Computed values

We ran DFT-PBEsol on the 180° domain wall on (010) in polar orthorhombic (Pca21) ZrO2 (with the tetragonal pattern kept and the polar layers in register, strained across the polar axis by +3% along a and 0% along b) (remark: not checked against measurements) and found that its domain wall energy is 265.5 mJ/m², its wall-migration barrier for the entire wall advancing one step, each O staying in its own cation tetrahedron is 35.9 mJ/m² and its polarization discontinuity across the wall, O retained in its cation tetrahedron is 95.3 μC/cm².